L12 AgPd3 / DFT (PBEsol) / density of states within about 0.2 eV of the Fermi energy: 1.030 states/eV per atom
Sc4PtNi3 (space group R-3m), (11-20) surface, 6.7 Å film / r²SCAN+rVV10 (remark: doubtful) / density of states within about 0.2 eV of the Fermi energy: 0.745 states/eV per atom